First-principles data

r²SCAN+rVV10 gives the reaction Si-H + NH3 → Si-NH2 + H2 of one molecule with one Si-H bond in silicon-rich hydrogenated amorphous silicon nitride (SiN:H) with 13% H (modelled as Si52N56H16) (at one 1.48 Å bond picked for a low transition state, with the attacked Si bonded to 1 H and 3 N, and the leaving H to 1 Si, at the transition state) (remark: the glass is a bond-switching model; other bonds change too; a higher saddle may lie on the way) a Bader charge on the attacked Si atom of 3.08 e, a net atomic charge of the leaving H from Bader analysis of -0.54 e, a Bader charge of the molecule-derived N of -1.56 e and a net atomic charge of the transferred H from Bader analysis of 0.38 e.

rev-vdW-DF2 gives the reaction Zr(C2H5)Cp2Cl* + H* → ZrCp2Cl* + C2H6* on Al-terminated D023-ZrAl3(110) a r(Zr···C) of the scissile bond in the transition structure of 2.55 Å, a C-H bond length in the transition state (forming bond) of 1.49 Å, a magnitude of the TS imaginary frequency with the slab atoms held fixed of 1054 cm⁻¹, a net Bader charge of the adsorbate at the transition state of -0.58 e and a ZPE difference between transition state and initial state of 0.02 eV.